Relaxed structures from a DFT study of P on As's site at the As core of the 90° Shockley partial in GaAs (F-43m)

They can include metastable forms and reference structures, such as a clean host or a free molecule. Learned potentials proposed many of the starting structures, and made any amorphous part.

The defect in the dipole's cell (As287Ga288P, charge -2), relaxed in r2SCAN:
576
Lattice="19.6274 -19.6999 0.0151 21.968 19.6999 -0.0305 0 0 16.0337" pbc="T T T"
Ga 22.719 -15.994 0.012
As 22.623 -13.536 0.01
Ga 17.997 -12.712 0.011
Ga 24.905 -12.672 0.005
As 10.98 -10.254 0.017
As 17.97 -10.25 0.011
As 24.88 -10.23 0.007
Ga 20.291 -9.431 0.012
As 20.33 -6.973 0.015
As 27.206 -6.98 0.01
Ga 29.514 -6.188 0.025
Ga 8.594 -6.117 0.017
Ga 15.704 -6.139 0.007
Ga 22.65 -6.146 0.015
As 8.502 -3.659 0.018
As 15.832 -3.683 0.004
As 22.786 -3.688 0.016
As 29.559 -3.74 0.007
Ga 3.81 -2.865 0.012
Ga 18.195 -2.868 0.016
Ga 25.119 -2.862 0.018
As 18.535 -0.424 0.019
Ga 1.111 0.415 0.02
Ga 20.865 0.416 0.019
As 35.44 2.815 -0.013
As 21.144 2.867 0.014
As 14.355 3.003 -0.001
Ga 23.482 3.698 0.018
Ga 16.638 3.751 0.01
As 30.602 6.104 0.011
As 16.709 6.185 0.009
As 23.585 6.156 0.009
Ga 19.003 6.991 0.004
Ga 25.919 6.966 0.013
Ga 32.938 6.953 -0.009
As 12.126 9.427 -0.011
As 19.022 9.438 0
As 25.948 9.431 0.001
Ga 14.436 10.188 0.006
Ga 21.32 10.264 -0.005
Ga 28.274 10.256 0.007
As 14.416 12.614 0.026
As 21.281 12.719 -0.015
As 28.246 12.723 -0.009
Ga 23.583 13.544 -0.015
As 23.474 15.999 -0.027
Ga 31.877 -3.031 0.148
As 3.452 -0.414 0.078
Ga 7.908 0.401 0.06
Ga 30.595 3.614 0.051
Ga 13.877 0.622 0.281
As 32.441 -0.641 0.552
Ga 11.636 0.614 1.312
As 34.705 -0.624 1.734
Ga 12.177 -6.05 1.945
As 12.239 -3.567 1.856
As 10.964 2.936 1.901
As 16.976 -16.821 2.005
Ga 19.278 -15.987 2.014
As 19.169 -13.533 2.013
As 26.045 -13.5 1.993
Ga 14.469 -12.744 2.013
Ga 21.475 -12.711 2.013
As 14.468 -10.26 2.009
As 21.444 -10.255 2.013
As 28.304 -10.248 1.997
Ga 30.609 -9.484 2.01
Ga 9.816 -9.393 2.027
Ga 16.802 -9.431 2.017
Ga 23.747 -9.42 2.015
As 30.599 -7.061 2.026
As 16.844 -6.962 2.024
As 23.782 -6.969 2.017
As 9.828 -6.899 2.015
Ga 19.184 -6.149 2.022
Ga 26.09 -6.147 2.017
As 5.024 -3.67 2.024
As 19.319 -3.69 2.029
As 26.206 -3.695 2.026
Ga 35.12 -3.034 1.971
Ga 21.665 -2.856 2.022
Ga 28.526 -2.893 2.044
Ga 14.683 -2.808 1.986
As 21.997 -0.41 2.016
As 28.857 -0.443 2.032
Ga 17.493 0.409 2.043
Ga 24.376 0.411 2
Ga 39.275 0.424 1.966
As 4.236 2.874 2
As 17.715 2.867 2.013
As 24.65 2.865 2.009
Ga 27.033 3.646 2.029
Ga 34.15 3.573 1.99
Ga 20.021 3.695 2.018
Ga 6.489 3.759 1.964
Ga 13.207 3.826 1.974
As 27.094 6.125 2.008
As 34.106 6.077 1.987
As 13.266 6.245 2.004
As 20.128 6.152 2.009
Ga 29.442 6.932 2.033
Ga 8.702 7.022 1.952
Ga 15.573 6.986 2.013
Ga 22.439 6.982 2.011
As 15.579 9.418 2.02
As 22.472 9.442 2.002
As 29.464 9.425 2.008
Ga 17.868 10.242 2.003
Ga 24.788 10.267 2.003
As 17.829 12.688 1.993
As 24.761 12.73 1.993
Ga 20.113 13.524 1.988
Ga 27.079 13.567 1.998
As 20.002 15.976 1.969
Ga 22.28 16.815 1.973
As 21.964 19.273 1.981
Ga 32.906 -6.34 2.064
As 32.9 -3.937 2.132
Ga 7.344 -2.79 2.065
As 15.203 -0.398 2.067
Ga 4.65 0.425 2.067
As 31.722 2.795 2.087
As 7.033 -0.336 2.206
Ga 31.188 0.392 2.325
As 11.75 -0.36 3.638
Ga 11.189 -2.75 3.916
As 38.095 -0.431 3.914
Ga 35.7 0.392 3.855
Ga 9.854 3.809 3.93
As 9.844 6.24 3.947
As 20.438 -16.823 4.016
Ga 22.728 -15.991 4.022
As 15.673 -13.549 4.012
As 22.62 -13.539 4.017
Ga 17.994 -12.721 4.015
Ga 24.911 -12.709 4.013
As 10.981 -10.265 4.023
As 17.972 -10.26 4.016
As 24.873 -10.262 4.016
Ga 13.302 -9.39 4.005
Ga 20.292 -9.437 4.017
Ga 27.168 -9.448 4.007
As 20.335 -6.98 4.019
As 27.173 -7.014 4.022
As 13.323 -6.899 3.985
Ga 29.471 -6.239 4.027
Ga 15.68 -6.11 4.025
Ga 22.652 -6.144 4.021
Ga 8.672 -6.004 4.026
As 36.234 -3.768 4.011
As 22.784 -3.692 4.022
As 15.778 -3.643 4.036
As 8.698 -3.494 4.031
Ga 3.782 -2.878 4.016
Ga 18.164 -2.852 4.027
Ga 25.108 -2.858 4.036
As 3.445 -0.421 4.018
As 25.434 -0.417 4.03
Ga 1.126 0.42 3.994
Ga 20.862 0.414 4.035
As 35.405 2.843 3.982
As 14.28 2.873 3.963
As 21.157 2.866 4.015
As 7.571 3.002 3.993
Ga 16.578 3.682 4.009
Ga 23.497 3.691 4.016
Ga 37.736 3.687 3.973
As 16.68 6.136 4.015
As 23.599 6.157 4.008
Ga 32.937 6.937 4.001
Ga 12.135 7.027 4.007
Ga 18.981 6.96 4.011
Ga 25.933 6.976 4.009
As 19.009 9.413 4.004
As 12.127 9.452 4.012
As 25.971 9.451 4.001
Ga 14.439 10.2 4.034
Ga 21.307 10.249 4.004
Ga 28.302 10.294 4.006
As 21.27 12.705 3.994
As 28.306 12.781 3.995
Ga 16.683 13.486 4.004
Ga 23.57 13.531 3.993
As 23.454 15.986 3.981
Ga 18.848 16.817 3.969
As 29.517 -3.826 4.054
Ga 31.799 -3.021 4.108
As 18.512 -0.408 4.085
Ga 27.805 0.339 4.125
Ga 14.047 0.398 4.053
As 28.165 2.81 4.054
Ga 30.573 3.585 4.111
As 30.6 6.084 4.059
As 14.419 12.622 4.059
Ga 8.071 0.613 4.292
As 31.457 -0.682 4.424
Ga 10.308 0.604 5.332
As 34.851 -0.475 5.936
Ga 39.254 0.413 5.931
As 10.938 2.928 5.91
As 16.954 -16.828 6.012
Ga 19.264 -15.999 6.018
As 19.16 -13.541 6.022
As 26.044 -13.497 6.03
Ga 14.497 -12.714 6.015
Ga 21.468 -12.718 6.023
As 21.436 -10.262 6.024
As 14.48 -10.242 6.005
As 28.31 -10.248 6.008
Ga 30.61 -9.459 6.03
Ga 9.815 -9.399 6.027
Ga 16.811 -9.428 6.017
Ga 23.738 -9.426 6.017
As 16.852 -6.967 6.014
As 23.769 -6.977 6.027
As 30.602 -7.035 6.036
As 9.826 -6.905 6.027
Ga 19.187 -6.154 6.02
Ga 26.076 -6.156 6.027
Ga 12.172 -6.054 6.009
As 5 -3.701 6.011
As 19.318 -3.7 6.019
As 26.182 -3.714 6.043
As 12.226 -3.566 6.008
Ga 21.658 -2.868 6.024
Ga 35.083 -2.935 6.005
Ga 7.305 -2.811 6.013
Ga 28.465 -2.826 6.033
As 21.968 -0.421 6.027
Ga 24.293 0.418 6.017
As 4.233 2.879 6.014
As 17.694 2.86 6.019
As 24.626 2.869 6.026
Ga 13.229 3.72 5.977
Ga 20.015 3.68 6.014
Ga 26.996 3.681 6.035
Ga 34.205 3.661 6.023
Ga 6.496 3.762 6.022
As 20.124 6.142 6.013
As 34.146 6.134 6.004
As 13.254 6.17 5.997
As 27.077 6.15 6.022
Ga 8.708 7.015 5.968
Ga 15.555 6.959 6.02
Ga 22.438 6.969 6.011
Ga 29.423 6.957 6.038
As 15.574 9.399 6.034
As 22.47 9.429 6.005
As 29.457 9.44 6.017
Ga 17.867 10.223 6.009
Ga 24.785 10.253 6.004
As 17.836 12.668 5.999
As 24.751 12.713 5.994
Ga 20.113 13.529 5.995
Ga 27.067 13.544 5.993
As 20.005 15.986 5.981
Ga 22.286 16.825 5.986
As 21.984 19.285 5.969
Ga 32.9 -6.27 6.075
As 32.871 -3.849 6.121
Ga 14.638 -2.782 6.062
As 28.996 -0.466 6.082
As 6.752 -0.4 6.096
Ga 4.473 0.416 6.054
Ga 17.317 0.416 6.081
As 31.889 2.777 6.115
As 14.922 -0.331 6.204
Ga 32.557 0.372 6.269
As 10.198 -0.386 7.64
Ga 10.813 -2.774 7.915
Ga 27.663 0.342 7.912
Ga 35.95 0.385 7.9
Ga 9.871 3.778 7.93
As 20.431 -16.825 8.025
Ga 22.72 -15.994 8.028
As 15.676 -13.535 8.024
As 22.623 -13.537 8.027
Ga 17.996 -12.713 8.028
Ga 24.905 -12.672 8.021
As 10.974 -10.265 8.034
As 17.966 -10.253 8.028
As 24.878 -10.231 8.023
Ga 13.306 -9.424 8.013
Ga 20.286 -9.436 8.028
Ga 27.181 -9.424 8.011
As 20.318 -6.98 8.032
As 27.202 -6.983 8.027
As 13.35 -6.948 7.992
Ga 22.635 -6.153 8.03
Ga 29.506 -6.184 8.038
Ga 8.595 -6.117 8.032
Ga 15.699 -6.143 8.021
As 36.226 -3.792 7.995
As 8.502 -3.659 8.033
As 15.826 -3.687 8.018
As 22.754 -3.702 8.041
As 29.54 -3.744 8.049
Ga 3.812 -2.866 8.028
Ga 18.188 -2.873 8.026
Ga 25.071 -2.864 8.032
As 18.522 -0.429 8.027
As 38.245 -0.439 7.977
Ga 1.118 0.416 8.036
Ga 20.843 0.415 8.016
As 28.13 2.805 8.032
As 35.44 2.82 8.008
As 7.628 2.883 8.002
As 21.14 2.865 8.025
As 14.357 3.001 8.013
Ga 16.642 3.746 8.023
Ga 23.477 3.694 8.025
Ga 37.745 3.706 7.999
As 30.589 6.067 8.032
As 9.84 6.212 7.966
As 16.712 6.181 8.024
As 23.584 6.155 8.022
Ga 32.922 6.937 8.006
Ga 12.136 6.995 7.998
Ga 19.006 6.987 8.018
Ga 25.915 6.971 8.025
As 12.128 9.427 8.009
As 19.025 9.434 8.016
As 25.947 9.434 8.015
Ga 14.43 10.21 8.037
Ga 21.322 10.261 8.009
Ga 28.274 10.255 8.021
As 21.282 12.716 7.999
As 28.247 12.722 8.006
Ga 16.686 13.47 7.999
Ga 23.584 13.541 8
As 23.477 15.997 7.989
Ga 18.847 16.796 7.992
As 3.457 -0.414 8.095
As 25.316 -0.421 8.052
Ga 7.909 0.401 8.076
Ga 30.541 3.559 8.072
As 14.404 12.644 8.066
Ga 31.845 -3.014 8.173
Ga 13.883 0.619 8.293
As 32.356 -0.622 8.602
Ga 11.64 0.612 9.325
As 34.668 -0.6 9.731
As 12.238 -3.569 9.872
As 10.967 2.935 9.917
As 16.982 -16.818 10.021
Ga 19.283 -15.986 10.03
As 19.17 -13.533 10.029
As 26.046 -13.5 10.009
Ga 14.46 -12.754 10.029
Ga 21.475 -12.712 10.029
As 14.46 -10.269 10.025
As 21.44 -10.259 10.029
As 28.306 -10.249 10.01
Ga 30.612 -9.485 10.028
Ga 9.813 -9.396 10.041
Ga 16.795 -9.438 10.034
Ga 23.742 -9.427 10.031
As 30.598 -7.059 10.036
As 16.833 -6.97 10.042
As 23.768 -6.978 10.032
As 9.827 -6.901 10.032
Ga 19.171 -6.157 10.038
Ga 26.074 -6.163 10.028
Ga 12.175 -6.052 9.961
As 5.027 -3.67 10.04
As 19.293 -3.698 10.049
As 26.175 -3.714 10.037
Ga 35.086 -3.007 10.001
Ga 21.629 -2.864 10.04
Ga 14.682 -2.811 10.003
As 28.696 -0.476 9.975
Ga 24.217 0.43 10.035
Ga 39.299 0.429 9.986
As 4.238 2.874 10.017
As 17.715 2.862 10.029
As 24.616 2.871 10.036
Ga 34.136 3.554 10.006
Ga 20.02 3.691 10.033
Ga 26.999 3.672 10.031
Ga 6.491 3.759 9.98
Ga 13.21 3.823 9.991
As 20.129 6.148 10.024
As 27.078 6.143 10.032
As 34.091 6.062 10.003
As 13.269 6.242 10.021
Ga 29.433 6.927 10.042
Ga 8.704 7.021 9.967
Ga 15.576 6.982 10.028
Ga 22.439 6.981 10.025
As 15.583 9.415 10.034
As 22.474 9.441 10.017
As 29.461 9.422 10.024
Ga 17.873 10.238 10.02
Ga 24.788 10.269 10.018
As 17.835 12.684 10.011
As 24.762 12.731 10.008
Ga 20.119 13.52 10.006
Ga 27.08 13.568 10.013
As 20.013 15.972 9.99
Ga 22.289 16.814 9.992
As 21.98 19.272 10.001
Ga 32.889 -6.291 10.107
Ga 28.496 -2.942 10.087
Ga 7.346 -2.79 10.08
As 15.203 -0.401 10.084
As 21.889 -0.412 10.058
Ga 4.654 0.426 10.083
Ga 17.494 0.405 10.06
As 31.688 2.744 10.12
As 32.837 -3.866 10.204
As 7.036 -0.336 10.222
Ga 30.968 0.362 10.357
As 11.751 -0.36 11.655
Ga 35.711 0.401 11.84
Ga 11.19 -2.75 11.933
As 38.101 -0.43 11.918
Ga 9.856 3.807 11.946
As 20.441 -16.822 12.033
Ga 22.731 -15.991 12.039
As 15.673 -13.547 12.027
As 22.622 -13.539 12.034
Ga 17.994 -12.721 12.031
Ga 24.913 -12.71 12.029
As 10.977 -10.268 12.039
As 17.969 -10.261 12.032
As 24.873 -10.263 12.031
Ga 27.171 -9.456 12.021
Ga 13.299 -9.393 12.022
Ga 20.289 -9.441 12.033
As 20.326 -6.984 12.036
As 27.171 -7.022 12.03
As 13.319 -6.902 12.002
Ga 22.641 -6.152 12.034
Ga 29.468 -6.246 12.029
Ga 15.676 -6.113 12.044
Ga 8.672 -6.003 12.042
P 29.46 -3.904 12.025
As 36.235 -3.764 12.014
As 22.757 -3.699 12.037
As 8.699 -3.494 12.048
Ga 3.788 -2.878 12.033
Ga 25.074 -2.875 12.031
As 3.452 -0.421 12.036
As 25.325 -0.421 12.03
Ga 1.136 0.422 12.014
Ga 27.64 0.383 11.962
As 35.413 2.847 11.991
As 14.282 2.871 11.981
As 21.144 2.869 12.042
As 7.572 3.002 12.01
Ga 16.581 3.676 12.026
Ga 23.48 3.705 12.036
Ga 37.745 3.693 11.985
As 16.684 6.129 12.028
As 9.845 6.238 11.963
As 23.592 6.167 12.031
Ga 32.933 6.934 12.017
Ga 12.136 7.024 12.024
Ga 18.983 6.956 12.027
Ga 25.925 6.991 12.03
As 12.129 9.449 12.028
As 19.014 9.408 12.02
As 25.968 9.461 12.022
Ga 14.441 10.196 12.043
Ga 21.311 10.246 12.021
Ga 28.301 10.297 12.02
As 21.276 12.701 12.01
As 28.307 12.784 12.012
Ga 16.687 13.487 12.017
Ga 23.575 13.53 12.01
As 23.462 15.985 11.998
Ga 18.852 16.818 11.98
As 15.77 -3.646 12.057
Ga 18.153 -2.855 12.052
As 18.485 -0.41 12.122
Ga 14.049 0.396 12.073
Ga 20.822 0.42 12.088
As 28.137 2.818 12.055
Ga 30.563 3.589 12.122
As 30.591 6.084 12.074
As 14.424 12.621 12.068
Ga 31.618 -3.071 12.2
Ga 8.072 0.613 12.31
As 31.135 -0.656 12.687
Ga 10.308 0.604 13.35
As 28.879 -0.628 13.807
As 34.81 -0.474 13.891
Ga 39.253 0.416 13.94
As 10.938 2.927 13.928
As 16.957 -16.827 14.025
Ga 19.267 -15.998 14.034
As 19.16 -13.541 14.038
As 26.044 -13.498 14.047
Ga 14.502 -12.709 14.032
Ga 21.468 -12.721 14.04
As 21.433 -10.265 14.04
As 28.309 -10.251 14.025
As 14.482 -10.238 14.022
Ga 30.608 -9.461 14.042
Ga 9.815 -9.396 14.043
Ga 16.813 -9.426 14.035
Ga 23.736 -9.436 14.034
As 16.853 -6.965 14.033
As 23.759 -6.989 14.04
As 30.598 -7.032 14.045
As 9.826 -6.903 14.044
Ga 19.189 -6.152 14.04
Ga 26.066 -6.192 14.037
Ga 12.172 -6.054 14.027
As 5.002 -3.7 14.03
As 19.318 -3.698 14.041
As 26.149 -3.75 14.034
As 12.225 -3.566 14.027
Ga 28.464 -3.042 13.962
Ga 21.658 -2.864 14.048
Ga 35.069 -2.937 13.992
Ga 7.306 -2.811 14.031
As 4.233 2.88 14.032
As 17.691 2.861 14.042
As 24.619 2.879 14.045
Ga 13.229 3.718 13.994
Ga 20.01 3.685 14.041
Ga 26.983 3.686 14.036
Ga 34.226 3.671 14.034
Ga 6.497 3.762 14.039
As 20.122 6.145 14.036
As 34.151 6.142 14.019
As 13.254 6.168 14.013
As 27.077 6.154 14.037
Ga 8.709 7.012 13.985
Ga 15.557 6.951 14.031
Ga 22.435 6.974 14.034
As 15.58 9.388 14.039
As 22.469 9.433 14.027
As 29.455 9.447 14.032
Ga 17.87 10.22 14.022
Ga 24.785 10.256 14.026
As 17.841 12.666 14.01
As 24.752 12.716 14.015
Ga 20.118 13.527 14.009
Ga 27.068 13.545 14.011
As 20.011 15.985 13.989
Ga 22.29 16.825 13.998
As 21.983 19.286 13.981
Ga 32.902 -6.292 14.081
As 32.857 -3.866 14.119
Ga 14.636 -2.782 14.084
As 6.753 -0.4 14.114
As 21.978 -0.417 14.062
Ga 4.474 0.416 14.074
Ga 17.306 0.417 14.116
Ga 24.304 0.431 14.056
As 31.903 2.801 14.124
Ga 29.421 6.967 14.052
As 14.914 -0.331 14.23
Ga 32.552 0.399 14.354
As 10.198 -0.385 15.658
Ga 10.812 -2.774 15.934
Ga 35.915 0.368 15.896
Ga 9.87 3.778 15.947
As 20.429 -16.825 16.042
As 15.677 -13.536 16.04
Ga 13.313 -9.417 16.031
Ga 27.184 -9.423 16.03
As 13.354 -6.943 16.009
As 36.23 -3.793 15.98
As 25.515 -0.42 15.993
As 38.226 -0.438 15.974
Ga 27.921 0.393 16
As 28.192 2.844 16.013
As 7.627 2.883 16.019
Ga 37.746 3.701 16.013
As 9.838 6.212 15.984
Ga 12.134 6.996 16.013
Ga 16.688 13.466 16.005
Ga 18.849 16.798 15.992
